the one-electron reduction of [V(OH)2(H2O)4]⁺ to [V(OH)(H2O)5]⁺ with uptake of one H⁺ in water was studied in LC-ωPBE-D3(BJ)/SMD//B3LYP-D4 with no outer waters (remark: the same calculation in ωB97M-V/SMD missed its lab check; the method's mean absolute error on like measurements is 0.44 V), where its standard reduction potential vs SHE equals -0.25 V. Within r2SCAN-D4//ωB97X-D3(BJ), the reactant complex of the gas-phase protolysis Cu(iPr-amd) + HCl → CuCl + HiPr-amd (singlet; HiPr-amd: N,N'-diisopropylacetamidine, iPr-amd: N,N'-diisopropylacetamidinate) (remark: not checked against measurements) is found to have an enthalpy at 298 K relative to the separated reactants of -78.2 kJ/mol. EtOH adsorbed on α-cristobalite SiO2(101) with 4.9 Si-CH3 per nm² (0.61 intact molecules per nm²) was studied in ωB97M-V//r2SCAN+rVV10 (remark: not checked against measurements), where its adsorption energy (negative if bound) equals -0.44 eV. the overall reaction Co(CO)4 (g) + Si2H6 (g) → CoSi2 (s) + 4CO (g) + 3H2 (g) was studied in ωB97M-V with measured sublimation enthalpies and rev-vdW-DF2's formation energy of the solid (remark: this method missed its lab check), where its reaction enthalpy at 298 K equals -1.88 eV. Within harmonic transition-state theory on RPBE//rev-vdW-DF2, the reaction CH3CHCH* → CH3CHC* + H* on Al/Co-terminated CoAl(110) is found to have a log10 of the forward rate constant in s⁻¹ (200 °C) of 11.4, a log10 of the forward rate constant in s⁻¹ (300 °C) of 11.9, a log10 of the forward rate constant in s⁻¹ (400 °C) of 12.2 and a log10 of the backward rate constant in s⁻¹ (300 °C, per site at unit coverages) of 6.5. An Al dopant on a Sn site in tetragonal rutile SnO2 (charge +1, spin 1, about C1 symmetry, nucleus: Sn with 6 O at 2.06 to 2.09 Å, 3.68 Å from the atom with the most spin) was studied in HSE (remark: the isotropic part lacks core polarization), where its isotropic ¹¹⁹Sn hyperfine coupling a equals 14.9 MHz and its axial ¹¹⁹Sn hyperfine coupling b (A∥ = a + 2b) equals -0.27 MHz. an intermediate in the gas-phase ligand-exchange reaction YCl3 + Al(CH3)3 → Y(CH3)Cl2 + Al(CH3)2Cl (in the singlet state, with the new bonds and those yet to be cleaved) was studied in ωB97X-D3(BJ), where its Y-Cl distance (bond that the reaction breaks) equals 2.56 Å, its Y-Cl Mayer bond order (bond that the reaction breaks) equals 0.65, its Al-C distance (bond that the reaction breaks) equals 2.09 Å, its Al-C Mayer bond order (bond that the reaction breaks) equals 0.68, its Y-C distance (bond that the reaction forms) equals 2.42 Å and its Y-C Mayer bond order (bond that the reaction forms) equals 0.52. gaseous InCl3(AsH3) (name: (arsine)trichloroindium) was studied in ωB97M-V//ωB97X-D3(BJ), where its change in the anion's energy on relaxing from the neutral's geometry (the anion is in loosely held pieces) equals -1.53 eV. Within BEEF-vdW on rescaled rev-vdW-DF2 geometries, F in place of one Mo atom 2.1 Å below the Mo(110) surface (F relaxes off the site) (remark: the same calculation in rev-vdW-DF2 missed its lab check on pure metals; metastable, as the impurity lies over 1 eV lower away from the site) is found to have a substitution energy (F taken from gaseous HF minus ½ H2, Mo returned to solid Mo) of 3.78 eV and a segregation energy (from the like site 4.4 Å deep, negative if this site is favored) of -0.05 eV. a freestanding (110)-oriented tetragonal ZrO2 (P42/nmc) thin film with a thickness of 6 cation layers (indices for (a, b, c) = (3.6, 3.6, 5.2) Å, 1 HCl(ads) per 26 Å² on each side) was studied in HSE06 on r2SCAN+rVV10 geometries (remark: not checked against measurements), where its energy of the crystal that it was cut from relative to the bulk monoclinic (P21/c) phase equals 95.3 meV per cation. A Tc dopant on a Si site in zinc-blende Si0.5Ge0.5 (chemically ordered alloy, total spin moment of 1 μ_B in the 0 charge state and 0 μ_B in the -1 charge state) was studied in DD-r2SCAN (remark: such barriers missed their lab check, and real ones can be far lower), where its classical capture barrier from the configuration-coordinate curves (electron capture at charge 0) equals 1.50 eV, its Marcus capture barrier (electron capture at charge 0) equals 1.77 eV, its classical capture barrier from the configuration-coordinate curves (hole capture at charge -1) equals 0.78 eV and its Marcus capture barrier (hole capture at charge -1) equals 0.59 eV. I in place of one N atom 4.3 Å below the TiN(100) surface was studied in BEEF-vdW on rescaled rev-vdW-DF2 geometries (remark: the same calculation in rev-vdW-DF2 missed its lab check on pure metals; run without spin, though it may be magnetic), where its substitution energy (I taken from gaseous HI minus ½ H2, N returned to gaseous NH3 minus 3/2 H2) equals 10.23 eV. Intact adsorbed aniline on hydroxylated alpha-phase Al2O3 (0001) with 15.3 × 10¹⁴ bridging OH groups per cm² (0.73 nm⁻² coverage) was studied in r2SCAN on r2SCAN+rVV10 geometries, where its shift of the vacuum level by the adsorbate (relative to the adsorbate-free surface) equals -0.12 eV. the gas-phase dissociative ionization e⁻ + C3H8 → iPr⁺ + H + 2 e⁻ (parent molecule: propane) was studied in PBE0-D3(BJ)//ωB97X-D3(BJ), where its thermochemical threshold energy at 0 K equals 11.34 eV. an adlayer of atomic F on Si-terminated tetragonal WSi2(112) (1.24 nm² cell) was studied in rev-vdW-DF2 (remark: the surface itself rearranges), where its work function (14.5 per nm²) equals 6.47 eV, its mean Bader charge per adsorbate (14.5 per nm²) equals -0.85 e, its work function (16.9 per nm²) equals 6.75 eV and its mean Bader charge per adsorbate (16.9 per nm²) equals -0.84 e. Within GGA-PBEsol, Y-doped rutile TiO2 with 2 Y replacing Ti and 1 O vacancy per 16 formula units (energetically most favorable arrangement found, stress-free (P1), referred to the ideal rutile cell with a ≤ b) (remark: not checked against measurements; the rutile cell is partly reconstructed; the rutile cell can't hold a distortion that may lower it) is found to have a lattice constant a of 4.643 Å, a lattice constant b of 4.666 Å, a lattice constant c of 3.035 Å, a volume per formula unit of 32.83 Å³ and a largest deviation of a cell angle from 90° of 3.1 degrees.